Computed values

| crystal | symmetry | theory | r2SCAN+U BTE phonon MFP at 50% thermal conductivity accumulation at room temperature [nm] | four-phonon scattering fraction for heat-carrying modes at room temperature from the Boltzmann transport equation with r2SCAN+U [%] | increase in κL for isotopically pure versus natural material at room temperature in r2SCAN+U [%] |
|---|---|---|---|---|---|
| triclinic VMn5O8 | P-1 | r2SCAN+U | 37.9 | 7.7 | 0 |